| Formula | Space group | Functional | Phonon-assisted absorption coefficient at E_g + 0.2 eV and 10 K [per cm] | Phonon-assisted optical absorption coefficient just above the band gap [per cm] |
|---|---|---|---|---|
| PdTe2Cl6 | P-1 | perturbation theory for phonon-assisted absorption (PBEsol, moved to HSE06's band edges) | 333.2 | 1540.5 |